DFT results

PBEsol gives nitrogen incorporated on the carbon sublattice (NC) (site 2 of 2) in Si4C3Ge (#115) (1 out of 12) a lattice constant a of 3.197 Å, a lattice constant c of 9.606 Å, a mean distance from the doped site to its 4 nearest neighbours of 1.945 Å and a change in volume per atom of -0.596 %. r2SCAN predicts that Ga6Al2In4As3Sb9 (#8) has a mean distance from Al to its 4 nearest neighbours of 2.605 Å and a mean distance from In to its 4 nearest neighbours of 2.755 Å. r2SCAN predicts that the CoAl6(010) surface (#71) (slab thickness = 7.5 Å) has a work function of 4.12 eV. BLYP gives lead incorporated on the gallium sublattice (PbGa) in InGaS3 (#161) (1 out of 8) (remark: doubtful) a net spin moment of the cell of 0.003 μB and a largest spin moment on one atom of 0.000 μB.